Simulation summary

According to PBEsol, ordered Mg$_{0.25}$Zn$_{0.75}$Te (space group P$\bar{4}$3m) (-3% (110) biaxial strain) has a softest optical mode frequency at q = 0 (negative if unstable) of 45.07 cm-1.
According to HISS, Pd1 Ta1 (space group P4/nmm) has an electronic density of states near the Fermi level (within about 0.2 eV) of 0.330 states/eV per atom and a ⟨v$_{F}$⟩ of 6.476 10⁵ m/s.